Formula  Symmetry  Case  Theory  Result
Co2TiHfB6  Amm2  superlattice, 1/1 stacking  r²SCAN+rVV10  ΔEf -0.7 eV atom⁻¹
YPtGe2  Cmcm  -  r²SCAN+rVV10  density of states within about 0.4 eV of the Fermi energy 0.302 states/eV per atom